We ran HSE on La-site Mn in A-type La<sub>2</sub>O<sub>3</sub> (charge +1, spin 3/2, about Cs symmetry, nucleus: La with 7 O at 2.37 to 2.70 Å, 3.91 Å from the atom with the most spin, mean of 2 alike) (remark: hardly checked against measurements for such a metal; this charge is never the stable one; the isotropic part lacks core polarization) and found that its isotropic part of the ¹³⁹La hyperfine tensor is 0.25 MHz and its anisotropic ¹³⁹La hyperfine coupling constant b (A∥ = a + 2b) is -0.20 MHz.